{"formula": "BaYZn3GaO7", "sg": "P63mc, hexagonal", "case": "(11-20) face, half a plane of Zn2O4 termination above BaYZnGaO3", "xc": "DFT-r2SCAN", "outer atoms move out from slab middle (Zn) [Å]": -0.29}
{"formula": "AgCd2AlO4", "sg": "I-42m, tetragonal", "case": "(101) face, half a plane of Ag termination above O, from the bulk band edges", "xc": "DFT-r2SCAN", "ionization potential [eV]": 5.9}
{"formula": "Be2GeSiAs4", "sg": "I-4", "case": "Ce on Ge's site, in the growth that favours it most", "xc": "r2SCAN with HSE06 band edges", "formation energy with Fermi level at valence band top (charge +2) [eV]": 3.66, "formation energy with Fermi level at valence band top (charge +1) [eV]": 3.19, "formation energy with Fermi level at valence band top (charge 0) [eV]": 3.13, "formation energy with Fermi level at valence band top (charge -1) [eV]": 3.82, "formation energy with Fermi level at valence band top (charge -2) [eV]": 5.82}
{"formula": "monoclinic HfO2", "sg": "P21/c", "case": "La on Hf's site next to interstitial Li", "xc": "PBE0", "remark": "some electrons of La_Hf–Li_i(-1) may be the host's own", "transition level above valence band (0/-1) [eV]": 6.00}